Formula	Space group	System	Theory	Result	expt.
AuSbSe2	P3m1	-	PBEsol	volume 28.5 A^3/atom	-
ordered YSc0.5Al0.5N2	R3m	-	PET-OMat-S+D3(BJ) (machine-learned potential)	B0 184 GPa	-
CuGaInLiO4	P3m1	-	HSEsol	calculated Eg (direct) 2.527 eV	-
AlCrFeSb	P2_1	[001] axis strained by +2%, remaining dimensions unchanged	PBE	⟨dNN⟩ 2.554 Å; shortest Cr–neighbor distance in the first coordination shell 2.619 Å; longest center-to-vertex distance in the Cr coordination polyhedron 3.178 Å	-
tantalum(V) oxide	C2/m	+1.6% uniaxial deformation along [010]	HSE06@PBE	calculated electronic band gap 4.93 eV	unstrained Ta2O5 (phase not stated): band gap = 4.2 eV (300 K)
hafnium(IV) telluride	P-3m1	-	PBE+D3(BJ)	average DOS within approximately ±0.2 eV of the Fermi level 0.297 states/eV per atom; mean magnitude of the group velocity on the Fermi surface 5.127 10⁵ m/s; bare in-plane plasma frequency ωp,ab 3.200 eV; product of resistivity and electron mean free path, averaged over directions 34.42 10⁻¹⁶ Ω m²; ρλ perpendicular to the c-axis 26.51 10⁻¹⁶ Ω m²; ρλ along the c-axis 85.20 10⁻¹⁶ Ω m²	-
HfN3Zr2	Immm	-	r2SCAN+rVV10	average DOS within approximately ±0.2 eV of the Fermi level 0.304 states/eV per atom	-
Ga2InP2Sb	P3m1	-	PET-OMAD-S (machine-learned potential)	formation energy -0.21 eV atom⁻¹	-